Computed values

Compound, Symmetry, Case, Method, Remark, Result
alpha-alumina, R-3c, "iridium substituting for aluminum (Ir_Al), net spin 1 μB at charge -3 and 0 μB at charge -4", r2SCAN, one charge is never the lowest (negative U); an unsure charge correction; such energies were too low in their lab check, "optical ionization energy (vertical) for electron detrapping from charge -4 3.36 eV; photon energy of vertical emission on hole capture at charge -4, if radiative 3.79 eV"
(-111)-oriented monoclinic HfO2 after surface hydroxylation (2.3 × 10¹⁴ terminal and 2.3 × 10¹⁴ bridging OH groups/cm²), -, "C atom (in C9H21HfO3; bonded to 3 H and C; one of 6 alike) of the adsorbed product of the step O-H* + Hf(OiPr)4 → O-Hf(OiPr)3* + iPrOH, coverage 0.76 per nm²", r²SCAN on r²SCAN+rVV10 geometries, the product may have lower forms, "ground-state partial charge on C from Bader analysis -0.02 e; Bader charge on C in the core-hole state, including the charge of the hole -1.09 e; adsorbate Bader electron gain in the core-hole state (overstates charge transfer) 0.12; range (max − min) of C 1s shifts over like atoms in the initial-state approximation 0.26 eV"
GeO2 glass, -, "reaction Ge-O + H2 → Ge-H + H-O of one molecule with one Ge-O bond, at one 1.77 Å bond picked for a low transition state and for a low product, with the attacked Ge bonded to 4 O, and the leaving O to 2 Ge at an angle of 114° to the bond", transition-state theory on r²SCAN+rVV10, not checked against measurements; a learned potential made the glass; may be several orders of magnitude too high; reducing the cations instead may be far more favourable; no tunnelling or back reaction, "log₁₀ k (k in s⁻¹, from the reactant complex, 25 °C) -6.6; log10 of the reaction rate per bond in s⁻¹ at 25 °C, in equilibrium with the gas at 1 bar -16.7"
fourth intermediate in the aqueous cleavage of the Si-O bond of Si(OSiH3)F2-OSiH3 (a cluster model of SiO2) by water (helped by HF), -, "3 further explicit waters, etchant at 1 mol/L, associative path; at this point: adduct", B3LYP-D4/C-PCM, -, Si–O(leaving group) distance 1.942 Å
"InGaZnO4 (amorphous, quench rate = 270 K/ps)", -, "Ga atom (with a share of the trapped electrons; neighbours O at 1.83, 1.86 and 1.89 Å; nearest metal In at 2.63 Å; 3.99 Å from the defect) at interstitial H (charge -1; as a hydroxyl; nearest metals Ga at 2.2 Å, Ga at 2.3 Å, Ga at 2.6 Å, Zn at 2.7 Å and Ga at 2.8 Å)", LAK ΔSCF on r²SCAN geometries, "not checked against measurements; a learned potential made the glass; metals trap two of the electrons, and in HSE06 such forms are almost never as stable as charge +1; includes a lasting rearrangement of the glass; without the cell's charged background, about 0.2 eV higher per unit of positive charge", ΔBE(Ga 2p) relative to the Ga mean in the defect-free film -0.52 eV
"p(2×2)-O/Ir(111) (0.25 ML, fcc hollow)", -, "Ru atom (in C10H9Ru; bonded to 10 C) of the adsorbed product of the step RuCp2 → C10H9Ru* + H* (RuCp2 dissociates at a C-H bond of a ring), coverage 0.98 per nm²", PBEsol ΔSCF on r²SCAN+rVV10 geometries, not checked against measurements; the product may have lower forms; less sure for a transition metal in a compound, "core-level Ru 3d5/2 binding-energy shift (relative to Ru bonded to 10 C in gaseous RuCp2, after adding the adsorbate-free surface's work function) -0.12 eV"
In2O3 in the amorphous phase, -, "O atom (bonded to 4 In; 3.28 Å from the defect) at an O vacancy (charge +2; the missing O was bonded to 3 In; nearest metals In at 2.2 Å, In at 2.4 Å, In at 2.6 Å, In at 3.2 Å and In at 3.6 Å)", LAK on r²SCAN geometries, such values missed their lab check; a learned potential made the glass, oxygen-17 quadrupolar coupling C_Q 1.26 MHz
an isolated pair of neutral H and Cr atoms, -, "lowest electronic state found, relative to the separate atoms", scalar-relativistic Hartree-Fock, not checked against measurements, E_int at R = 0.25 Å 389.5 eV; E_int at R = 0.3 Å 262.6 eV; E_int at R = 0.35 Å 181.1 eV; E_int at R = 0.4 Å 127.5 eV; E_int at R = 0.45 Å 91.66 eV; E_int at R = 0.5 Å 67.28 eV